Computed values

r2SCAN run on Ge-substituted AlN (P63mc, Al-site dopant fraction 2.78%, dopant concentration 1.3×10²¹ cm⁻³), neutral dopants in a periodic supercell, undoped r2SCAN lattice parameters, without SOC (remark: not checked against measurements) finished: calculated majority-channel Ge s gap-level centroid, E − E_VBM = 3.83 eV, calculated lower band edge of the majority-spin Ge s defect band within the gap, above EV = 3.63 eV, calculated top of the majority-spin Ge s impurity band in the band gap, measured from the valence band maximum = 3.92 eV, occupation of the Ge s level in the gap, majority spin = 100 %, Ge site projection of the spin-majority Ge s-derived gap state = 34 %